{"formula": "Sn2Si3C4Ge", "sg": "I-4m2", "xc": "MACE-MPA-0 (machine-learned potential)", "remark": "without LO-TO splitting", "highest-frequency Γ mode without LO–TO splitting [1/cm]": 622}
{"formula": "L10 VIr", "xc": "AM05", "remark": "without LO-TO splitting", "highest-frequency Γ mode without LO–TO splitting [1/cm]": 251}
{"formula": "YPdMgGe2", "sg": "I-4m2", "xc": "DFT (PBEsol)", "remark": "without LO-TO splitting", "highest-frequency Γ mode without LO–TO splitting [1/cm]": 309}
{"formula": "In4Sb3Bi", "sg": "P-43m", "xc": "BEEF-vdW", "remark": "without LO-TO splitting", "highest-frequency Γ mode without LO–TO splitting [1/cm]": 154}